r²SCAN predicts that an O atom (bonded to 2 In, 1 Ga and 1 Zn; 2.89 Å from the defect) at interstitial H (charge +1; as a hydroxyl; nearest metals In at 2.6 Å, Zn at 2.7 Å, In at 2.7 Å, Ga at 2.7 Å and In at 2.8 Å) in a-InGaZnO (In:Ga:Zn = 3:1:1) (remark: such values missed their lab check; a learned potential made the glass; the sign means little, as η is near 1) has a quadrupole coupling C_Q of ¹⁷O of 2.34 MHz and a field-gradient asymmetry η of 0.96.
LAK on r²SCAN geometries gives an O atom (bonded to 1 In and 2 Ga; 2.66 Å from the defect) at interstitial H (charge -1; as H on metal; nearest metals In at 1.7 Å, Ga at 2.9 Å, In at 2.9 Å, Ga at 3.4 Å and Ga at 3.5 Å) in low-density a-InGaZnO4 (ρ = 5.53 g/cm³) (remark: such values missed their lab check; a learned potential made the glass; usually not the lowest form at this charge; includes a lasting rearrangement of the glass) a quadrupole coupling C_Q of ¹⁷O of 3.60 MHz.
HSE06 on r²SCAN geometries gives an O atom (neighbours Ga at 1.91 Å (which has 4 O), Zn at 2.01 Å (4 O), In at 2.26 Å (5 O), In at 2.28 Å (5 O); 2.14 Å from the defect) at an O vacancy (charge +2; the missing O was bonded to 1 In, 1 Ga and 2 Zn; nearest metals Zn at 2.0 Å, Ga at 2.1 Å, In at 2.3 Å, Zn at 2.8 Å and Zn at 3.0 Å) in a-InGaZnO (In:Ga:Zn = 5:1:6) (remark: such values missed their lab check; a learned potential made the glass) a quadrupole coupling C_Q of ¹⁷O of -2.02 MHz and a field-gradient asymmetry η of 0.23.
r²SCAN predicts that an O atom (bonded to 3 In; 2.86 Å from the defect) at interstitial H (charge -1; as H on metal; nearest metals In at 1.9 Å, In at 1.9 Å, In at 2.6 Å, In at 2.6 Å and In at 3.8 Å) in glassy In2O3 (remark: such values missed their lab check; a learned potential made the glass; usually not the lowest form at this charge) has a quadrupole coupling C_Q of ¹⁷O of 5.09 MHz and a field-gradient asymmetry η of 0.16.
r²SCAN gives an O atom (bonded to 1 In and 3 Zn; 2.21 Å from the defect) at interstitial H (charge +1; as a hydroxyl; nearest metals Zn at 2.4 Å, Zn at 2.6 Å, Zn at 2.6 Å, In at 2.7 Å and Zn at 2.8 Å) in amorphous indium zinc oxide with an atomic In:Zn ratio of 1:2 (remark: such values missed their lab check; a learned potential made the glass) a quadrupole coupling C_Q of ¹⁷O of 2.50 MHz and a field-gradient asymmetry η of 0.72.
HSE06 on r²SCAN geometries gives an O atom (bonded to 1 In, 1 Ga and 1 Zn; 2.99 Å from the defect) at interstitial H (charge +1; as a hydroxyl; nearest metals Zn at 2.5 Å, Zn at 2.6 Å, Zn at 2.6 Å, Zn at 2.9 Å and Zn at 3.0 Å) in a-InGaZnO (In:Ga:Zn = 1:1:2) (remark: such values missed their lab check; a learned potential made the glass; includes a lasting rearrangement of the glass) a quadrupole coupling C_Q of ¹⁷O of 5.45 MHz.
r²SCAN with semicore states predicts that an O atom (bonded to 1 In, 1 Ga and 1 Zn at 1.80 to 2.05 Å) in a-InGaZnO (In:Ga:Zn = 2:2:1) (pristine structure from quench run 3) (remark: such values missed their lab check; a learned potential made the glass) has a quadrupole coupling C_Q of ¹⁷O of 5.40 MHz.
HSE06 on r²SCAN geometries gives an O atom (bonded to 1 In and 3 Zn at 2.00 to 2.17 Å) in amorphous In-Zn oxide (In:Zn = 1:3) (defect-free, quenched sample 2) (remark: such values missed their lab check; a learned potential made the glass) a quadrupole coupling C_Q of ¹⁷O of 3.04 MHz.
r²SCAN gives an O atom (bonded to 2 Ga and 1 Zn at 1.81 to 1.94 Å) in amorphous gallium zinc oxide with an atomic Ga:Zn ratio of 2:1 (pristine structure from quench run 2) (remark: such values missed their lab check; a learned potential made the glass) a quadrupole coupling C_Q of ¹⁷O of 5.22 MHz and a field-gradient asymmetry η of 0.38.
LAK on r²SCAN geometries predicts that an O atom (bonded to 2 In and 2 Ga; to 1 In and 2 Ga without the defect; 2.66 Å from the defect) at an O vacancy holding two H (charge 0; as two H on metals; the missing O was bonded to 1 In and 2 Ga; nearest metals Ga at 1.9 Å, Ga at 2.0 Å, In at 2.3 Å, In at 3.2 Å and Ga at 3.2 Å) in amorphous indium gallium oxide with an atomic In:Ga ratio of 3:1 (remark: such values missed their lab check; a learned potential made the glass) has a quadrupole coupling C_Q of ¹⁷O of -2.21 MHz.
LAK on r²SCAN geometries predicts that an O atom (bonded to 3 In and 1 Zn; 2.51 Å from the defect) at interstitial H (charge -1; as H on metal; nearest metals Zn at 1.6 Å, In at 2.1 Å, In at 2.9 Å, In at 3.0 Å and In at 3.1 Å) in amorphous In-Ga-Zn oxide (In:Ga:Zn = 4:2:3) (remark: such values missed their lab check; a learned potential made the glass; usually not the lowest form at this charge) has a quadrupole coupling C_Q of ¹⁷O of -3.42 MHz.
HSE06 on r²SCAN geometries predicts that an O atom (neighbours In at 2.06 Å (which has 5 O), In at 2.13 Å (4 O), In at 2.25 Å (6 O), In at 2.38 Å (5 O); 2.56 Å from the defect) at interstitial H (charge -1; as H on metal; nearest metals In at 1.9 Å, In at 2.0 Å, Ga at 3.2 Å, Ga at 3.3 Å and In at 3.3 Å) in a-InGaZnO (In:Ga:Zn = 2:1:1) (remark: such values missed their lab check; a learned potential made the glass; usually not the lowest form at this charge) has a quadrupole coupling C_Q of ¹⁷O of 1.58 MHz and a field-gradient asymmetry η of 0.17.